Simulation summary

Q: What does r2SCAN+D4 give for a neutral P vacancy (site 3 of 4) in In5AlP6 [Pmm2] (24-atom cell) (remark: doubtful: the moment doesn't fit the electron count, so bands are partly filled on this k-mesh)?
A: The theoretical widest gap near the Fermi level is 0.398 eV and the theoretical gap between filled and empty levels is 0.000 eV.

Task: estimate the hybrid DFT (HSE06) result for a neutral Se vacancy (site 6 of 6) in Cd5Se6Zn [P3m1] (36-atom supercell, referenced to the pure elements) (remark: doubtful: it includes the strain energy of another functional's geometry).
Answer: formation energy 3.19 eV

Task: estimate the hybrid DFT (HSE06) result for BSb [P4_2/mnm].
Answer: mean electron effective mass 0.34 electron masses

Task: estimate the AM05 result for a neutral Pt vacancy (site 3 of 4) in Pt4CuAl7 [R3m] (48-atom cell, from the pure elements) (remark: doubtful: it includes the strain energy of another functional's geometry).
Answer: formation energy 3.29 eV

Task: estimate the DFT-PBEsol result for a Ga-on-Cd substitution (site 1 of 3) in ordered CdS0.75Se0.25 [Pmn2_1] (1 of 16 replaced).
Answer: theoretical widest gap near the Fermi level 0.846 eV and theoretical gap between filled and empty levels 0.000 eV

Task: estimate the optPBE-vdW result for a neutral C interstitial defect in GeNTi3 [Cmcm] (supercell size: 30 atoms).
Answer: density of states within about 0.4 eV of the Fermi level 0.551 states/eV per atom

Q: What does BEEF-vdW give for a (0001) slab of Al4CoIr2 [R-3m] (t_film = 6.6 Å)?
A: The surface energy is 1.59 J/m².

Q: What does GAM give for a (100) slab of ordered Hg0.4Zn0.6S [Imm2] (t_film = 7.8 Å)?
A: The electron affinity is 4.15 eV.

Task: estimate the DFT-PBEsol result for a Hf substitutional in Ni (1 of 27 replaced) (remark: doubtful).
Answer: net spin moment of the cell 12.71 μB

Task: estimate the hybrid DFT (HSE06) result for a neutral Ge vacancy (site 2 of 2) in ordered Rb1.5K0.5ZnGe [Pm] (supercell size: 32 atoms).
Answer: theoretical widest gap near the Fermi level 0.394 eV, theoretical gap between filled and empty levels 0.259 eV, net spin moment of the cell 0.000 μB and largest spin moment on one atom 0.041 μB

Task: estimate the SevenNet-0 (machine-learned potential) result for ordered Hf3Co2Si0.5Ge2.5 [Cm].
Answer: shear modulus (Hill average) 40.79 GPa, Young's modulus (Hill average) 113.0 GPa, highest zone-centre vibration of the computed cell 373.8 cm⁻¹, energy of mixing from Hf3Co2Si3 and Hf3Co2Ge3 in the Cmcm structure -9.137 meV/atom, Poisson's ratio (Hill average) 0.386 and longitudinal speed of sound in a polycrystal 4.449 km/s

Task: estimate the vdW-DF-cx result for a (110) slab of AlMoRh2 [P4/mmm] (t_film = 4.0 Å).
Answer: theoretical band gap 0.00 eV

Task: estimate the DFT (r2SCAN) result for a (11-20) slab of CoMoRu4 [P-6m2] (t_film = 6.7 Å).
Answer: density of states within about 0.2 eV of the Fermi level 1.041 states/eV per atom, spin polarisation near the Fermi level 6.32 % and largest spin moment on one atom 2.144 μB

Task: estimate the SOGGA result for a neutral Sc vacancy in MoO6Sc2 [P4_2/mnm] (36-atom supercell, referenced to the pure elements) (remark: doubtful: it includes the strain energy of another functional's geometry).
Answer: formation energy 12.93 eV

Task: estimate the SOGGA result for AgLiO4Sb2 [Pm].
Answer: bulk modulus 37 GPa

Task: estimate the DFT-PBEsol result for the (001) surface of Ti8In [I4/mmm] (3.9 Å film).
Answer: density of states within about 0.2 eV of the Fermi level 1.137 states/eV per atom

Q: What does DFT (r2SCAN) give for TaMo2 [P4/mmm]?
A: The density of states within about 0.4 eV of the Fermi level is 0.502 states/eV per atom.

Task: estimate the DFT (r2SCAN) result for the neutral Os self-interstitial in Os2Si2Y [I4/mmm] (supercell size: 25 atoms).
Answer: density of states within about 0.4 eV of the Fermi level 0.494 states/eV per atom

Task: estimate the SevenNet-0 (machine-learned potential) result for a neutral He interstitial in Ru5Rh7 [P2/m] (24-atom cell, Ru-rich).
Answer: formation energy -0.17 eV

Q: What does DFT-PBEsol give for a (110) slab of CdISbSe2 [C2/m] (t_film = 7.9 Å)?
A: The ionization potential is 5.83 eV.

Q: What does hybrid DFT (HSE06) give for Ta substituting for Sc in Sc2BiSe [R-3m] (1 in 14)?
A: The density of states within about 0.4 eV of the Fermi level is 0.319 states/eV per atom.

Task: estimate the hybrid DFT (HSE06) result for Ba substituting for La in SrLaRu2Ge2 [P4mm] (1 in 4).
Answer: density of states within about 0.4 eV of the Fermi level 0.448 states/eV per atom

Q: What does sX-LDA give for a (11-20) slab of InSbTe2 [R3m] (t_film = 8.6 Å)?
A: The theoretical smallest direct gap is 0.610 eV.

Task: estimate the evGW0@r2SCAN result for cubic F3Sc.
Answer: theoretical band gap 12.38 eV

Task: estimate the DFT (r2SCAN) result for a (010) slab of AuSe5Y6 [C2/m] (t_film = 12.1 Å).
Answer: density of states within about 0.2 eV of the Fermi level 0.410 states/eV per atom

Task: estimate the PET-OMat-S (machine-learned potential) result for a neutral Ta antisite on the Ti site in Pt2Ta5Ti [P-4m2] (32-atom supercell, referenced to the pure elements).
Answer: formation energy 0.25 eV

Task: estimate the hybrid DFT (HSE06) result for Mg2N4SiTi [Pmn2_1].
Answer: hole mass (harmonic mean over directions) 1.239 m_e

Q: What does rMS-RPBEl give for a neutral Al vacancy in Al2S2Se [I41md] (40-atom cell) (remark: doubtful)?
A: The theoretical widest gap near the Fermi level is 1.502 eV.

Q: What does hybrid DFT (HSE06) give for Mo substituting for Ge in rutile GeO2 [P42/mnm] (1 in 16) (remark: doubtful: differences from other cells or methods may come from unequal k-meshes, smearings or other settings)?
A: The largest spin moment on one atom is 1.240 μB.

Q: What does DFT-PBEsol give for ordered SnHf0.75Zr0.25S3 [Pm]?
A: The hole mass (harmonic mean over directions) is 0.584 m_e and the energy of mixing from SnZrS3 and SnHfS3 in the Pnma structure is 0.090 meV/atom.

Task: estimate the DFT (r2SCAN) result for a neutral Pb vacancy (site 1 of 2) in AlNaO6Pb2 [R3] (supercell size: 40 atoms).
Answer: net spin moment of the cell 4 μB and largest spin moment on one atom 0.631 μB

Task: estimate the hybrid DFT (HSE06) result for a (110) slab of As2CaHgSr [Cmc2_1] (t_film = 12.7 Å).
Answer: electron affinity 2.32 eV